{"formula": "NiNb4P", "sg": "P4/mcc", "case": "neutral P-on-Ni antisite, 24-atom cell", "xc": "r2SCAN+rVV10", "density of states within about 0.4 eV of the Fermi level [states/eV per atom]": 0.732}
{"formula": "Ga2NiBa (10-10)", "sg": "R-3m", "case": "7.2 Å film", "xc": "PBEsol", "work function [eV]": 3.37}
{"formula": "Ba3Zn2Sn2", "sg": "C2/m", "case": "neutral Zn vacancy, 28-atom cell, from the pure elements", "xc": "PBEsol", "defect formation energy [eV]": 0.50}
{"formula": "SnPbS2", "sg": "P21/c", "case": "2D slab, 3 layers", "xc": "r2SCAN+rVV10", "electron affinity [eV]": 3.07}
{"formula": "Pb2Mg2S3Se", "sg": "Pm", "case": "neutral Se-on-S antisite (site 3 of 3), 32-atom cell, from the pure elements", "xc": "PBEsol", "defect formation energy [eV]": 0.32}
{"formula": "CuSc2Y", "sg": "Cmcm", "xc": "r2SCAN+rVV10", "energy of formation [eV/atom]": -0.13}
{"formula": "PdCo6Fe", "sg": "P3m1", "xc": "EAM (force field)", "bulk modulus [GPa]": 174}
{"formula": "Al2CuCoRu2 (101)", "sg": "P4/mmm", "case": "8.3 Å film", "xc": "PBEsol", "work function [eV]": 4.29}
{"formula": "ZnRh2Mo", "sg": "P4/mmm", "xc": "LDA", "remark": "doubtful: it includes the strain energy of another functional's geometry", "energy of formation [eV/atom]": -0.32}
{"formula": "AgAuSc", "case": "(110)-oriented slab, about 7 Å thick, with Cd for the outermost Ag", "xc": "PBEsol", "work function [eV]": 4.29}
{"formula": "Zn3Mg3S2Te4", "sg": "Cm", "case": "neutral Te-on-Zn antisite (site 2 of 3), 36-atom cell, from the pure elements", "xc": "r2SCAN+rVV10+SOC", "remark": "doubtful: it includes the strain energy of another functional's geometry", "defect formation energy [eV]": 2.81}
{"formula": "La3GeS2", "sg": "Immm", "case": "(001) surface, 12.5 Å film", "xc": "LDA", "computed band gap [eV]": 0.00}
{"formula": "CuSO4 (101)", "sg": "P-42c", "case": "7.9 Å film", "xc": "PBEsol", "remark": "doubtful", "net moment [μB/atom]": 0.17}
{"formula": "Ag5SrSe4", "sg": "Immm", "xc": "PET-OMat-S (machine-learned potential)", "bulk modulus [GPa]": 50}
{"formula": "Rh8V", "case": "(100)-oriented slab, about 8 Å thick ({110} on the underlying cubic axes)", "xc": "r2SCAN", "density of states within about 0.2 eV of the Fermi level [states/eV per atom]": 1.115}
{"formula": "AsP5", "sg": "Cm", "case": "2D slab, 2 layers", "xc": "sX-LDA", "computed band gap [eV]": 0.96}
{"formula": "InCu4Au", "sg": "F-43m", "xc": "mTASK", "density of states within about 0.4 eV of the Fermi level [states/eV per atom]": 0.299}
{"formula": "MnB", "sg": "I41/amd", "xc": "HSE06", "net spin moment of the cell [μB]": 40.52, "largest spin moment on one atom [μB]": 2.787}
{"formula": "Zn3Mg2S2Te3 (11-20)", "sg": "R3m", "case": "8.4 Å film", "xc": "MS-B86bl", "computed band gap [eV]": 2.41}
{"formula": "Bi2Sb2SeTe5", "sg": "C2/m", "case": "neutral Sb vacancy, 40-atom cell", "xc": "LDA", "remark": "doubtful", "net spin moment of the cell [μB]": 0.000, "largest spin moment on one atom [μB]": 0.000}
{"formula": "Ta2LiNaS4 (10-10)", "sg": "P-3m1", "case": "11.6 Å film", "xc": "mBEEF", "work function [eV]": 4.52}
{"formula": "AlCu3Ni", "sg": "Cm", "xc": "MS-B86bl", "net moment [μB/atom]": 0.07}
{"formula": "Y2ScInN4", "sg": "C2/m", "case": "neutral Y vacancy (site 2 of 2), 32-atom cell, from the pure elements", "xc": "AM05", "remark": "doubtful: it includes the strain energy of another functional's geometry", "defect formation energy [eV]": 8.75}
{"formula": "SnGe3Si", "sg": "Cm", "case": "neutral Si vacancy (site 2 of 2), 30-atom cell, from the pure elements", "xc": "PET-OMat-S (machine-learned potential)", "defect formation energy [eV]": 2.16}